First-principles data

DFT (r2SCAN) predicts that a missing oxygen atom adjacent to a missing zirconium atom in HfZrO4 (space group No. 7) (polar orthorhombic phase, Hf and Zr in alternate (001) planes, charge -2, on the O site with 2 Zr at 2.04 to 2.16 Å and 1 Hf at 2.13 Å) (remark: such values missed their lab check, which had only other elements; the frozen core may make Hf's shifts 10 to 20% too large) has an initial-state Hf 4f core-level shift ΔE_B with respect to the perfect crystal for the atom at 3.0 Å from the defect centre of -0.04 eV, an initial-state Hf 4f core-level shift ΔE_B with respect to the perfect crystal for the atom at 3.5 Å from the defect centre of -0.43 eV and an initial-state Hf 4f core-level shift ΔE_B with respect to the perfect crystal for the atom at 4.0 Å from the defect centre of -0.65 eV. DFT (r2SCAN) gives a vacancy of Hf next to interstitial H in monoclinic HfO2 (space group P21/c) (charge -3) (remark: such values missed their lab check, which had only other elements; the frozen core may make Hf's shifts 10 to 20% too large) a hafnium 4f initial-state core-level shift (CLS) in binding energy with respect to the pristine crystal, for the one atom with the lower value among 2 inequivalent types 3.0 Å from the center of the defect of -0.96 eV, an initial-state Hf 4f core-level binding energy shift relative to the pristine crystal for an atom 3.0 Å from the defect center (higher value of 2 inequivalent site types at that distance) of -0.52 eV, an initial-state Hf 4f core-level shift ΔE_B with respect to the perfect crystal for the atom at 3.3 Å from the defect centre of -0.44 eV, a hafnium 4f initial-state core-level shift (CLS) in binding energy with respect to the pristine crystal, for the one atom with the lower value among 2 inequivalent types 3.5 Å from the center of the defect of -0.92 eV, an initial-state Hf 4f core-level binding energy shift relative to the pristine crystal for an atom 3.5 Å from the defect center (higher value of 2 inequivalent site types at that distance) of -0.71 eV and an initial-state Hf 4f core-level shift ΔE_B with respect to the perfect crystal for the atom at 3.9 Å from the defect centre of -0.72 eV.